First-principles data

Calculations on PbSi3CGe3 in Pmm2 (ε_biax = +2% in the (100) plane, all other strains zero) with DFT-PBE yield a density of states within about 0.2 eV of the Fermi level of 0.194 states/eV per atom.
Calculations on Ru2Ge3 in P-4c2 with DFT-HSE06 yield a calculated band gap of 0.78 eV. As measured, Ru2Ge3 (P-4c2) has a band gap of 0.34 eV (tetragonal high-temperature phase, high-temperature phase, gap derived from resistivity, resistivity vs temperature).